According to r2SCAN ΔSCF on r2SCAN+rVV10 geometries, a C atom (bonded to H and 2 C; C-C 1.37 to 1.44 Å) of intact adsorbed MgCp2 on dehydrated amorphous SiO2 surface exposing strained silicon atoms and bearing 1.4 free OH groups per square nanometer (surface coverage 0.69 nm⁻²) (remark: its lab check passed, but had no case like this; one small patch, and a learned potential made the glass; the surface is metastable, as it has a lower form; partly dissociated, with a bond stretched by over 18%; at best metastable, as a reacted form is lower) has a core-level C 1s binding energy (from the vacuum level of the adsorbate-free surface, calibrated to one measured line) of 291.28 eV. According to HSE06 ΔSCF on r2SCAN+rVV10 geometries, a C atom (in C4H12NSi; bonded to 3 H and C; one of 2 alike) of the adsorbed product of the step O-H* + SiH2(NEt2)2 → O-SiH2(NEt2)* + HNEt2 on α-Al2O3(0001) chlorinated to 5.1 terminal Cl and 5.1 bridging OH per nm² (surface coverage 0.73 nm⁻²) (remark: its lab check passed, but had no case like this; the product may have lower forms) has a core-level C 1s binding energy (from the vacuum level of the adsorbate-free surface, calibrated to one measured line) of 290.62 eV. At the r2SCAN ΔSCF on r2SCAN+rVV10 geometries level, a C atom (in C2H2; bonded to H and C, and to Cl of the surface) of reacted C2H2 (turned into C2H2Cl (with Cl from the slab, on Si)) on 2×1-reconstructed Si(100) slab with both atoms of every dimer singly Cl-terminated (surface coverage 0.85 nm⁻²) (remark: other products may be lower; less sure, as electrons probably drifted into a level that the hole pulls down) shows a core-level C 1s binding energy (from the vacuum level of the adsorbate-free surface, calibrated to one measured line) of 290.78 eV. At the r2SCAN ΔSCF on r2SCAN+rVV10 geometries level, a C atom (in C12H29N3Ta; bonded to 3 H and C; one of 7 alike) of the adsorbed product of the step O-H* + Ta(NtBu)(NEt2)3 → O-Ta(NtBu)(NEt2)2* + HNEt2 on hydroxylated monoclinic HfO2 (-111) facet with 2.3 terminal OH and 2.3 μ-OH groups per nm² (surface coverage 0.76 nm⁻²) (remark: its lab check passed, but had no case like this; the product may have lower forms) shows a core-level C 1s binding energy (from the vacuum level of the adsorbate-free surface, calibrated to one measured line) of 289.91 eV. At the PBEsol ΔSCF on r2SCAN+rVV10 geometries level, a C atom (bonded to 3 H and Zn) of intact adsorbed ZnMe2 on clean (110) surface of molybdenum (surface coverage 0.89 nm⁻²) (remark: its lab check passed, but had no case like this; at best metastable, as a reacted form is lower) shows a core-level C 1s binding energy (from the Fermi level, calibrated to one measured line) of 283.37 eV.